First-principles data

| compound | space group | method | volume-specific absorption cross-section σ_abs/V of a small sphere in H₂O (400–700 nm) [μm²/μm³] | volume-specific absorption cross-section σ_abs/V of a small sphere in H₂O (700–1350 nm) [μm²/μm³] |
|---|---|---|---|---|
| intermetallic Y₂Ag₃Au₂ | Cmmm, no. 65 | r2SCAN | 23 | 6.2 |
| HfNbN | P4/nmm | r2SCAN | 22 | 4.3 |
| intermetallic CoNi₂Ga₄ | I4/mmm, no. 139 | r2SCAN | 20 | 8.2 |
| intermetallic YCuAl₃ | I4mm, no. 107 | r2SCAN | 12 | 4.6 |